DFT results

interstitial O near the orthorhombic Hf₀.₅Zr₀.₅O₂(100)/amorphous SiO₂ interface, 0.8 Å deep in a-SiO₂ from interface 2, 1 O + 1 Si bonded in charge state +2, 1 Hf + 2 Si bonded in charge state -2 by HSE06 (remark: one site in one model; includes a wider rearrangement of the stack; its rebonding leaves an atom further out short of a bond; this method missed its lab check) → U_eff (q = +1) 0.15 eV